DFT results

| Formula | Space group | System | measured | Method | Result |
|---|---|---|---|---|---|
| tetragonal ZrSc₃Sb₂ | I4/mmm | - | - | PBEsol | density 5.83 g/cm³; states at Fermi level 0.92 per eV per atom |
| orthorhombic WTe₂I | Pmmn | - | - | r2SCAN+rVV10 | density 7.91 g/cm³; energy above competing phases 74 meV/atom; cohesive energy 3.78 eV/atom; states at Fermi level 0.36 per eV per atom |
| orthorhombic lutetium monosilicide | Cmcm | - | - | PBEsol | rise of the phonon-limited resistivity with temperature at 300 K 0.38 % per K |
| Pd2AgH2 | I4/mmm | compare: mixture | - | BEEF-vdW | formation energy in BEEF-vdW 0.022 eV per atom; spread of the formation energy over BEEF-vdW's ensemble 0.039 eV per atom; spread of the energy above the mixture of its competing phases 39 meV per atom; share of the ensemble in which it lies below the mixture of its competing phases 28 % |
| Na2Ca3AgSb3 | Amm2 | - | - | HSE06 | formation energy -0.87 eV per atom |
| rhombohedral scandium iodide | R3̄ | - | formation enthalpy -552 kJ/mol (FeCl3 type, 298 K) | vdW-DF-cx | formation energy -1.27 eV per atom |
| orthorhombic Pt₂Ca₂Ge | Immm | - | - | r2SCAN | density 8.58 g/cm³; cohesive energy 4.88 eV/atom; states at Fermi level 0.447 per eV per atom |
| orthorhombic Cd₂CuLuSe₄ | Pnma | - | - | r2SCAN+rVV10 | density 6.41 g/cm³; energy above competing phases 100 meV/atom; cohesive energy 3.71 eV/atom |
| cubic Ga₇Pd₃ | Im3̄m | - | - | PBEsol, quasi-harmonic to first order | mean linear thermal expansion from 300 to 1000 K by PBEsol 12.6 10⁻⁶/K; mean linear thermal expansion at 300 K by PBEsol 12.1 10⁻⁶/K; mean Grüneisen parameter at 300 K by PBEsol 1.63; thermal pressure coefficient at 300 K by PBEsol 3.92 MPa/K |
| NaIO3 | Pnma | - | - | HSE06 | calculated least direct gap 5.36 eV |
| tetragonal Al₂PbS₄ | I4̄ | - | - | r2SCAN+rVV10 | formation energy -1.08 eV per atom |
| orthorhombic iodine | Cmcm | - | - | r2SCAN+rVV10 | formation energy 0.10 eV per atom |
| cubic thallium hafnium chloride | Fm3̄m | - | - | r2SCAN | highest vibration at Γ, without the longitudinal shift 339 cm⁻¹ |
| tetragonal ThBiTe | P4/nmm | - | - | optB86b-vdW | formation energy -0.93 eV per atom |
| cubic Pd₆Y₂B | Fm3̄m | wavelength: 633, thickness: 10 | - | PBEsol, from the optical spectrum | plasma energy of the free electrons 1.97 eV |
| ThIr3B | Pm-3m | - | - | r2SCAN | volume 15.8 Å³ per atom |